Computed values

Formula, Space group, System, Functional, Remark, Result
tetragonal Ba2CuNi3P8, "P-4m2, tetragonal", -, PBEsol, -, density of states within about 0.4 eV of the Fermi level 0.317 states/eV per atom
trigonal Ge8SiC7, "P3m1, trigonal", -, LDA, -, density of states within about 0.4 eV of the Fermi level 0.244 states/eV per atom
Hf2NbSnS8, P2/m, +2% uniaxial strain along [001], MS-PBEl, -, density of states within about 0.4 eV of the Fermi level 0.262 states/eV per atom
trigonal InAl2NAs2, "P3m1, trigonal", -, revTPSS, -, density of states within about 0.4 eV of the Fermi level 0.133 states/eV per atom
trigonal WVSTe3, "P3m1, trigonal", on the lattice of WMoSTe3, HSE06, -, density of states within about 0.4 eV of the Fermi level 0.102 states/eV per atom; spin polarisation near the Fermi level 47.51 %; largest spin moment on one atom 1.349 μB
orthorhombic NiCo3Si8, "Cmmm, orthorhombic", -2.4% biaxial strain in the (001) plane, LDA, -, "density of states within about 0.4 eV of the Fermi level 0.270 states/eV per atom; energy relative to the unstrained cell 15.93 meV/atom; mean in-plane stress, positive in tension -9.266 GPa"
monoclinic CuGa2Te4, "C2, monoclinic", -, HISS, -, density of states within about 0.4 eV of the Fermi level 0.454 states/eV per atom
cubic La3Pt3Bi4, "I-43d, cubic", -, LAK, -, density of states within about 0.4 eV of the Fermi level 0.772 states/eV per atom
rhombohedral NbSi6C3Ge4, "R3m, rhombohedral", -, PBEsol, -, density of states within about 0.4 eV of the Fermi level 0.283 states/eV per atom
monoclinic TiNbPt10, "C2/m, monoclinic", -, r²SCAN, -, density of states within about 0.4 eV of the Fermi level 0.772 states/eV per atom
rhombohedral CdHgSe2, "R-3m, rhombohedral", -, r2SCAN+SOC, -, density of states within about 0.4 eV of the Fermi level 0.378 states/eV per atom
Sc10MnRu, P-1, -, r²SCAN, "doubtful: the average over energy may be far from the value at the Fermi level itself, and can even change the other way", density of states within about 0.4 eV of the Fermi level 1.171 states/eV per atom
rhombohedral Sn7Ge2Si5, "R3m, rhombohedral", -, PBEsol, -, density of states within about 0.4 eV of the Fermi level 0.117 states/eV per atom
monoclinic Co2Ir3NiAl6, "Pm, monoclinic", -, OFR2, -, density of states within about 0.4 eV of the Fermi level 0.315 states/eV per atom; spin polarisation near the Fermi level 22.84 %; largest spin moment on one atom 0.733 μB
orthorhombic Hg2Sn2AsSb3, "Amm2, orthorhombic", -, HSE06, -, density of states within about 0.4 eV of the Fermi level 0.147 states/eV per atom
trigonal Nb3Si5C8, "P3m1, trigonal", -1.2% uniaxial strain along [1-100], PBEsol, -, "density of states within about 0.4 eV of the Fermi level 0.356 states/eV per atom; energy relative to the unstrained cell 1.999 meV/atom; uniaxial stress, positive in tension -4.135 GPa"
HfCuGa, Pnma, -, rSCAN, -, density of states within about 0.4 eV of the Fermi level 0.571 states/eV per atom
cubic SrIn5O8, "F-43m, cubic", -, vdW-DF-cx, -, density of states within about 0.4 eV of the Fermi level 0.090 states/eV per atom
tetragonal HfIrSb, "P-42m, tetragonal", -, PBEsol, -, density of states within about 0.4 eV of the Fermi level 0.322 states/eV per atom; shear modulus (Hill average) 64.77 GPa; Young's modulus (Hill average) 170.6 GPa; highest zone-centre vibration of the computed cell 200.9 cm⁻¹; energy relative to the F-43m order 260.7 meV/atom; Poisson's ratio (Hill average) 0.317
monoclinic Sc6AsP2Sb3, "C2/m, monoclinic", "-1.5% biaxial strain in the (010) plane, other dimensions held", r2SCAN+SOC, -, density of states within about 0.4 eV of the Fermi level 0.195 states/eV per atom
IrPtCo6Si4, Pm, "+1% biaxial strain in the (001) plane, other dimensions held", r²SCAN, -, density of states within about 0.4 eV of the Fermi level 0.552 states/eV per atom; spin polarisation near the Fermi level -35.97 %; largest spin moment on one atom 1.292 μB
orthorhombic Ta6CP5, "Amm2, orthorhombic", -, optPBE-vdW, -, density of states within about 0.4 eV of the Fermi level 0.297 states/eV per atom
trigonal GeSi10C5, "P3m1, trigonal", -, vdW-DF3-opt2, -, density of states within about 0.4 eV of the Fermi level 0.197 states/eV per atom
tetragonal Pt9AuSn2, "P4/mmm, tetragonal", -, HSE06, -, density of states within about 0.4 eV of the Fermi level 0.612 states/eV per atom